Calculated properties

When Nb at the Sn position (next to 4 S and 2 Te) in a sheet of Sn2S3Te (1 in 12) is calculated with DFT-r2SCAN (remark: doubtful), the ΔE_sub is -1.1 eV. When a (110)-oriented surface of AlInAsSb (space group Pmn2_1) (11.2 Å film) is calculated with DFT (LDA), the CBM depth below vacuum is 4.1 eV. We ran DFT-r2SCAN on Hf2Cu4Se5S (space group Pm) and found that its hole conductivity effective mass (directional harmonic mean) is 0.432 m_e, its median energy of optical excitations is 3.767 eV and its ΔE_mix vs. P21/m Cu2HfS3 and P21/m Cu2HfSe3 is 0.906 meV atom⁻¹. We ran DFT-PBEsol on Ge5S2SeTe2 (space group Cm) and found that its cell length a is 28.78 Å, its b-axis length is 3.955 Å, its cell parameter along the c axis is 4.135 Å and its cell angle beta (conventional cell) is 95.13 degrees.